| Formula | Space group | System | Functional | Remark | Result |
|---|---|---|---|---|---|
| cubic BN | F-43m, #216 | carbon substituting for boron, net charge -1 e | r2SCAN | such values missed their lab check, which had only other elements | initial-state B 1s binding-energy shift from the perfect crystal (one atom 4.1 Å from the defect's centre) -0.89 eV; initial-state B 1s binding-energy shift from the perfect crystal (one atom 4.5 Å from the defect's centre) -0.91 eV |
| cubic BAs | F-43m, #216 | carbon substituting for arsenic, net charge -1 e | r2SCAN | such values missed their lab check, which had only other elements | initial-state B 1s binding-energy shift from the perfect crystal (mean over 4 atoms 1.7 Å from the defect's centre) -0.18 eV; initial-state B 1s binding-energy shift from the perfect crystal (one atom 4.0 Å from the defect's centre) -0.44 eV |